First-principles data

crystal	space group	method	ΔHf [eV per atom]
Ti3Pt2NiGe3	Imm2	hybrid DFT (HSE06)	-0.93